Simulation summary

Ga on Hf's site next to Si on Hf's site in HfZrO4 (Pc) (polar orthorhombic phase, Hf and Zr in alternate (001) planes, charge -1, C1 symmetry) was studied in RPBE at r²SCAN's lattice, where its average distance between the defect Si atom and 4 neighboring O atoms equals 1.676 Å.
Within RPBE at r²SCAN's lattice, lanthanum-site silicon paired with oxygen-site fluorine in hexagonal lanthanum(III) oxide (charge +2, at a 6-fold site of O, Cs symmetry) is found to have a mean Si–O distance over 4 neighbors of the defect Si atom in a 70-site cell with one k-point of 1.672 Å and a d$_{min}$(F–La) at the defect (70-atom host supercell, 1 k-point) of 2.565 Å.
Within DFT-r2SCAN, yttrium-site silicon paired with yttrium-site silicon in C-type yttrium(III) oxide (charge +2, C1 symmetry) is found to have a Si–O separation averaged over 4 neighbouring O atoms around the defect's other Si atom of 1.682 Å, an interatomic distance d_Si–O averaged over 4 O atoms adjacent to one member of the defect's Si pair of 1.681 Å and a net μ$_{spin}$ of 0 μB.